First-principles data

crystal, system, method, remark, initial-state Zn 1s binding-energy shift (relative to its element's mean in the defect-free film) [eV], initial-state Zn 1s binding-energy shift (relative to the same atom without the defect) [eV]
In-Zn-O in the amorphous phase (In:Zn at. ratio 1:1), "Zn atom (bonded to 4 O; 3.55 Å from the defect) at an O vacancy holding two H (charge +2; as one H on metal and a hydroxyl; the missing O was bonded to 3 In and 1 Zn; nearest metals Zn at 1.9 Å, In at 2.2 Å, In at 2.2 Å, In at 2.7 Å and Zn at 3.3 Å)", r2SCAN, "not checked against measurements; a learned potential made the glass; the structure isn't a minimum in HSE06; without the cell's charged background, about 0.2 eV higher per unit of positive charge; with the core hole its sign may differ", 0.01, 0.05
low-density amorphous structure of InGaZnO4 at 5.53 grams per cubic centimetre, "Zn atom (neighbours O at 1.86, 1.92, 2.08 and 2.09 Å; nearest metal Zn at 2.89 Å; 2.42 Å from the defect) at interstitial H (charge +1; as a hydroxyl; nearest metals Zn at 2.4 Å, Zn at 2.4 Å, Zn at 2.4 Å, Ga at 2.4 Å and In at 2.7 Å)", r2SCAN, "not checked against measurements; a learned potential made the glass; without the cell's charged background, about 0.2 eV higher per unit of positive charge; with the core hole its sign may differ", 0.30, 0.54
amorphous In-Ga-Zn oxide (In:Ga:Zn = 2:1:2), "Zn atom (bonded to 5 O; to 4 O without the defect; 2.68 Å from the defect) at interstitial H (charge +1; as a hydroxyl; nearest metals Ga at 2.3 Å, Ga at 2.5 Å, Zn at 2.7 Å, Ga at 3.3 Å and In at 3.3 Å)", r2SCAN, "not checked against measurements; a learned potential made the glass; includes a lasting rearrangement of the glass; without the cell's charged background, about 0.2 eV higher per unit of positive charge; with the core hole its sign may differ", 0.22, 0.10
Ga-Zn-O in the amorphous phase (Ga:Zn at. ratio 1:2), "Zn atom (neighbours O at 1.93, 1.96 and 2.11 Å; H at 1.71 Å; nearest metal Zn at 2.84 Å; 1.71 Å from the defect) at an O vacancy holding one H (charge +1; as H on metal; the missing O was bonded to 4 Zn; nearest metals Zn at 1.8 Å, Zn at 2.0 Å, Zn at 2.5 Å, Zn at 3.0 Å and Ga at 3.0 Å)", r2SCAN, "not checked against measurements; a learned potential made the glass; without the cell's charged background, about 0.2 eV higher per unit of positive charge; with the core hole its sign may differ", 0.56, 0.55
"In-Ga-Zn oxide (amorphous, 1:3:2 metal atomic ratio)", "Zn atom (bonded to 4 O; 2.49 Å from the defect) at an O vacancy holding two H (charge +2; as one H on metal and a hydroxyl; the missing O was bonded to 2 Ga and 1 Zn; nearest metals Ga at 1.9 Å, Ga at 2.0 Å, Zn at 2.9 Å, Ga at 3.3 Å and Ga at 3.3 Å)", r2SCAN, "not checked against measurements; a learned potential made the glass; without the cell's charged background, about 0.2 eV higher per unit of positive charge; with the core hole its sign may differ", 0.19, 0.63
"In-Ga-Zn oxide (amorphous, 1:3:6 metal atomic ratio)", "Zn atom (bonded to 4 O; 2.45 Å from the defect) at interstitial H (charge -1; as a hydroxyl; nearest metals Zn at 2.4 Å, Zn at 2.7 Å, In at 2.7 Å, In at 2.7 Å and In at 2.8 Å)", r2SCAN, "not checked against measurements; a learned potential made the glass; metals trap two of the electrons, and in HSE06 such forms are almost never as stable as charge +1; includes a lasting rearrangement of the glass; without the cell's charged background, about 0.2 eV higher per unit of positive charge; with the core hole its sign may differ", -0.23, -0.46
Ga-Zn-O in the amorphous phase (Ga:Zn at. ratio 1:5), "Zn atom (bonded to 4 O; 3.61 Å from the defect) at an O vacancy (charge +2; the missing O was bonded to 4 Zn; nearest metals Zn at 1.9 Å, Zn at 2.4 Å, Zn at 2.7 Å, Zn at 2.8 Å and Ga at 3.1 Å)", r2SCAN, "not checked against measurements; a learned potential made the glass; includes a lasting rearrangement of the glass; without the cell's charged background, about 0.2 eV higher per unit of positive charge; with the core hole its sign may differ", 0.23, 0.09
"In-Ga-Zn oxide (amorphous, 5:1:6 metal atomic ratio)", "Zn atom (bonded to 4 O; 3.57 Å from the defect) at an O vacancy holding one H (charge -1; as H on metal; the missing O was bonded to 1 In, 1 Ga and 2 Zn; nearest metals Zn at 1.9 Å, Ga at 1.9 Å, In at 2.2 Å, Zn at 2.3 Å and Zn at 3.4 Å)", r2SCAN, "not checked against measurements; a learned potential made the glass; it may ionize in a larger cell; metals trap two of the electrons, and in HSE06 such forms are almost never as stable as charge +1; without the cell's charged background, about 0.2 eV higher per unit of positive charge; with the core hole its sign may differ", 0.21, -0.03